{"compound": "Al₂W₄Ti₅B₄C₅", "space_group": "P6₃/mmc, no. 194", "method": "r2SCAN", "shear modulus [GPa]": 169, "Young's modulus [GPa]": 414}
{"compound": "Pd₆SrNa₂KB₂", "space_group": "P6/mmm, no. 191", "method": "r2SCAN", "shear modulus [GPa]": 26, "Young's modulus [GPa]": 68}
{"compound": "B₂O₃", "space_group": "Pc, no. 7", "method": "r2SCAN", "shear modulus [GPa]": 10, "Young's modulus [GPa]": 26, "experimental value": "B2O3 (amorphous): shear modulus 6.4 GPa (solid-like (unrelaxed) modulus of the glass), Young's modulus 17.5 GPa"}
{"compound": "Ba₂Na₂RbH₅Br₂", "space_group": "I4/mmm, no. 139", "method": "r2SCAN", "shear modulus [GPa]": 16, "Young's modulus [GPa]": 39}
{"compound": "TaSrCs₂O₃F₃", "space_group": "R3m, no. 160", "method": "r2SCAN", "shear modulus [GPa]": 35, "Young's modulus [GPa]": 90}
{"compound": "ZnIn2GeN4", "space_group": "Pc", "method": "r2SCAN", "shear modulus [GPa]": 74, "Young's modulus [GPa]": 193}
{"compound": "Sc₅Te₄Se₄", "space_group": "C2/m, no. 12", "method": "r2SCAN+rVV10", "shear modulus [GPa]": 23, "Young's modulus [GPa]": 57}
{"compound": "Mo2Ni21B6", "space_group": "Fm-3m", "method": "r2SCAN", "shear modulus [GPa]": 103, "Young's modulus [GPa]": 274}
{"compound": "FeCo₂N₃", "space_group": "Imm2, no. 44", "method": "r2SCAN", "shear modulus [GPa]": 73, "Young's modulus [GPa]": 192}
{"compound": "ZnFe₉", "space_group": "Cmmm, no. 65", "method": "r2SCAN", "shear modulus [GPa]": 63, "Young's modulus [GPa]": 167}
{"compound": "Al₅ZnRu₃", "space_group": "Fdd2, no. 43", "method": "r2SCAN", "shear modulus [GPa]": 80, "Young's modulus [GPa]": 208}
{"compound": "VKN₂", "space_group": "C2/c, no. 15", "method": "r2SCAN+rVV10", "shear modulus [GPa]": 19, "Young's modulus [GPa]": 50}
{"compound": "Na4PtO5", "space_group": "I4/m", "method": "r2SCAN", "shear modulus [GPa]": 41, "Young's modulus [GPa]": 98}
{"compound": "AlMgNd₃S₇", "space_group": "P6₃, no. 173", "method": "r2SCAN", "shear modulus [GPa]": 34, "Young's modulus [GPa]": 87}
{"compound": "IrCuTe₂", "space_group": "Pnnm, no. 58", "method": "r2SCAN+rVV10", "shear modulus [GPa]": 41, "Young's modulus [GPa]": 110}
{"compound": "Sr₅GdYAlB₆O₁₈", "space_group": "P1, no. 1", "method": "r2SCAN", "shear modulus [GPa]": 48, "Young's modulus [GPa]": 117}
{"compound": "B19 PtNb", "method": "r2SCAN", "shear modulus [GPa]": 106, "Young's modulus [GPa]": 277}
{"compound": "Cu₂YLaO₂Se₂", "space_group": "P4mm, no. 99", "method": "r2SCAN", "shear modulus [GPa]": 32, "Young's modulus [GPa]": 87}
{"compound": "Ti3B2N2", "space_group": "R-3m", "method": "r2SCAN", "shear modulus [GPa]": 226, "Young's modulus [GPa]": 534}
{"compound": "Si₄O₁₁B₂", "space_group": "P1, no. 1", "method": "r2SCAN+rVV10", "shear modulus [GPa]": 21, "Young's modulus [GPa]": 52}
{"compound": "ordered W₅ReGe₀.₅Si₀.₅", "space_group": "Pmma, no. 51", "method": "r2SCAN", "shear modulus [GPa]": 163, "Young's modulus [GPa]": 415}
{"compound": "ZnHf₂Ge₃Se", "space_group": "P4/nmm, no. 129", "method": "r2SCAN", "shear modulus [GPa]": 74, "Young's modulus [GPa]": 183}
{"compound": "RhPdO₄", "space_group": "P2/m, no. 10", "method": "r2SCAN", "shear modulus [GPa]": 98, "Young's modulus [GPa]": 256}
{"compound": "GaNi₂Si", "space_group": "P2₁, no. 4", "method": "r2SCAN", "shear modulus [GPa]": 70, "Young's modulus [GPa]": 186}
{"compound": "Au₂Pd₃Ni₇", "space_group": "P-1, no. 2", "method": "r2SCAN", "shear modulus [GPa]": 43, "Young's modulus [GPa]": 118}
{"compound": "RuRhGaCsO₆", "space_group": "C222₁, no. 20", "method": "r2SCAN+rVV10", "shear modulus [GPa]": 20, "Young's modulus [GPa]": 55}
{"compound": "cubic CsPbCl3", "space_group": "Pm-3m", "method": "r2SCAN", "shear modulus [GPa]": 10, "Young's modulus [GPa]": 28, "experimental value": "shear modulus 5.67 GPa (cubic perovskite, 323 K, Hill average of single-crystal constants, pulse ultrasonic elastic constants)"}
{"compound": "W₂MnKO₈", "space_group": "P-1, no. 2", "method": "r2SCAN", "shear modulus [GPa]": 42, "Young's modulus [GPa]": 106}
{"compound": "K2NiF4-type RuBa₂O₄", "method": "r2SCAN", "shear modulus [GPa]": 58, "Young's modulus [GPa]": 150}
{"compound": "AlLiSiTe₄", "space_group": "I-4, no. 82", "method": "r2SCAN+rVV10", "shear modulus [GPa]": 15, "Young's modulus [GPa]": 38}
{"compound": "Ba2Sr2Ca2H7Cl4F", "space_group": "Pccm", "method": "r2SCAN", "shear modulus [GPa]": 25, "Young's modulus [GPa]": 63}
{"compound": "In₂Hg₃Te₂O₁₂", "space_group": "Pn-3, no. 201", "method": "r2SCAN+rVV10", "shear modulus [GPa]": 59, "Young's modulus [GPa]": 158}